DFT results

| crystal | symmetry | functional | mean density of states in a window of roughly ±0.2 eV centred on EF [states/eV per atom] | Hill shear modulus [GPa] | E_VRH [GPa] | elastic stiffness c11 [GPa] | elastic stiffness c12 [GPa] | elastic stiffness c44 [GPa] |
|---|---|---|---|---|---|---|---|---|
| V7Cu | Im-3m | r2SCAN meta-GGA | 1.300 | 42.26 | 118.1 | 271.6 | 151.1 | 33.21 |